Simulation summary

Formula, Symmetry, System, Method, Remark, Result
TiMoCo₆, "P6̄m2, #187", -, r²SCAN, -, average DOS within approximately ±0.4 eV of the Fermi level 0.899 states/eV per atom
AlAs, -, "(110) film, about 14 Å thick", HSE06@PBE, -, VBM depth below vacuum 5.76 eV
HfSiC₂, "P3m1, #156", "(112̄0) face, 6.7 Å film", GGA-PBEsol, -, theoretical bandgap energy 1.19 eV
InNbP₂Br₂, "Pm, #6", -, DFT-LDA, doubtful: it includes the strain energy of another functional's geometry, heat of formation -0.46 eV per atom
ordered Sn₀.₅Si₀.₅O₂, "Cmmm, #65", "(0 1 0) face, 12.9 Å film", PW91, doubtful: it includes the strain energy of another functional's geometry, surface energy 1.10 J/m²
HfNbC₂, "P6̄m2, #187", -, SevenNet-l3i5 (machine-learned potential), -, K_0 290 GPa
Cs₂YAgF₆, "Fm3̄m, #225", "(1 1 0) face, 6.6 Å film", r2SCAN+D3(BJ), -, VBM depth below vacuum 6.40 eV
Cd₂ZnS₂Se, "P3m1, #156", "(112̄0) face, 4.1 Å film", AM05, -, theoretical bandgap energy 2.50 eV